Relaxed structures from a DFT study of Hf on Si's site next to S on O's site in SiO2 (P3221)

They can include metastable forms, forms that only their symmetry keeps from distorting, and reference structures, such as a clean host or a free molecule. Many lattices were held, and may come from another functional. Learned potentials proposed many of the starting structures, and made any amorphous part.

A supercell with the defect (1 Hf, 95 O, 1 S and 47 Si atoms, charge +3, net moment 1 μB), relaxed in HSE06:
144
Lattice="-12.2981 4.2602 0 -2.4596 -12.7805 0 7.3788 4.2602 10.8321" pbc="T T T"
Si -8.428 -6.363 0.035
Si -10.878 -1.858 0.04
Si -8.541 2.2 0.086
O -4.582 -10.515 0.54
O -11.819 -6.194 0.519
O -6.957 -6.081 0.589
Hf -12.465 -4.401 0.582
O -4.567 -1.688 0.607
O -12.005 2.46 0.586
O -2.161 -5.895 0.652
O -9.45 -1.679 0.669
O -2.12 -11.556 0.758
O -7.115 2.474 0.754
O -9.585 1.577 1.147
O -4.526 -6.735 1.206
O -2.162 -2.554 1.161
O -7 -2.463 1.164
O -12.023 -2.295 1.171
O -4.614 1.736 1.192
O -9.361 -6.795 1.296
Si -3.522 -11.001 1.622
Si -10.86 -6.574 1.79
Si -6.01 -6.533 1.816
Si -8.426 -2.215 1.834
Si -3.615 -2.226 1.793
Si -11.015 1.98 1.775
Si -1.211 -6.25 1.867
Si -6.053 1.981 1.872
O -1.42 -7.862 2.279
O -6.505 -7.927 2.444
O -8.996 -3.606 2.407
O -4.207 -3.57 2.439
O -3.069 -9.747 2.52
O 0.659 -3.587 2.489
O -1.501 0.544 2.519
O -6.551 0.612 2.548
O -11.427 -7.787 2.628
O -11.041 -5.113 2.589
O 1.436 -1.093 2.841
O -3.483 -1.107 2.947
O -6.024 -5.39 2.951
O -8.433 -1.134 3.01
O -5.956 3.124 2.995
O -1.164 -5.309 3.116
Si -2.447 -8.587 3.441
Si -10.015 -4.175 3.515
Si -7.472 -8.511 3.6
Si -5.081 -4.257 3.603
Si -2.56 0.004 3.641
Si -10.001 4.259 3.639
Si -0.187 -4.149 3.739
Si -7.51 0.002 3.689
O -3.414 -7.449 4.026
O -8.408 -7.354 4.199
O -10.904 -3.001 4.157
O -3.455 1.234 4.158
O -8.483 1.12 4.311
O 1.265 1.071 4.252
O -6.011 -3.186 4.365
O -1.15 -3.068 4.407
O -1.591 -9.19 4.642
O -4.056 -4.954 4.64
O -9.248 -4.971 4.664
O 0.793 -4.807 4.819
O -6.607 -0.658 4.848
O -9.127 3.617 4.81
O -4.096 3.685 4.792
O -1.759 -0.592 4.909
Si -3.589 -6.359 5.256
Si -8.572 -6.263 5.362
Si 1.324 -6.213 5.4
Si 1.277 2.208 5.398
Si -3.602 2.275 5.383
Si -6.106 -2.039 5.495
Si -8.569 2.256 5.452
Si -1.221 -1.956 5.576
O -2.177 -6.151 5.99
O -7.148 -5.895 6.036
O 2.757 2.404 5.978
O -7.098 2.55 6.038
O -4.653 -1.799 6.146
O -9.531 -1.722 6.072
O -2.176 2.51 6.087
O 0.248 -1.714 6.175
O -4.692 -6.841 6.337
O 0.313 -6.786 6.509
O -4.635 1.706 6.484
O -7.08 5.958 6.523
O 2.741 -2.479 6.633
O 0.261 1.828 6.591
O -7.102 -2.502 6.687
O -2.213 -2.46 6.762
Si -6.083 -6.512 7.08
Si -6.076 1.988 7.136
Si -1.14 -6.555 7.162
Si 3.756 1.924 7.153
Si -8.575 -2.206 7.273
Si 1.294 -2.235 7.294
Si -1.173 2.105 7.269
Si -3.683 -2.181 7.354
O -4.184 4.912 7.739
O -6.633 0.619 7.78
O 3.235 0.564 7.833
O -1.606 -7.926 7.855
O 3.178 -7.844 7.906
O 0.797 -3.631 7.912
O -1.737 0.818 8.082
O -4.285 -3.415 8.211
O -5.888 -5.451 8.313
O -1.09 -5.402 8.29
O 3.813 3.061 8.291
O 3.826 -5.344 8.449
O -3.623 -0.973 8.432
O -5.938 3.042 8.354
O -1.108 3.247 8.394
O 1.35 -1.127 8.467
Si -5.042 4.243 8.913
Si 2.24 -8.592 8.988
Si -0.136 -4.329 9.018
Si -7.565 0.128 8.991
Si 2.287 0.051 9.034
Si -0.108 4.333 9.031
Si -2.556 -0.026 9.137
Si -5.101 -4.37 9.18
O 3.829 -2.97 9.633
O 1.381 1.245 9.621
O -1.026 5.521 9.623
O 1.255 -7.539 9.691
O -1.09 -3.248 9.746
O -5.983 5.28 9.687
S -6.943 -3.204 10.021
O -3.98 3.603 9.986
O 0.815 -5 10.138
O -3.614 0.884 10.139
O 5.679 3.532 10.114
O -1.626 -0.737 10.215
O 3.208 -0.502 10.248
O -6.527 -0.311 10.207
O 0.766 3.714 10.233
O -4.249 -4.898 10.409
Si 1.27 -6.385 10.807
Si 3.737 -1.891 10.828
Si 6.201 2.168 10.809
Si 1.349 2.332 10.814
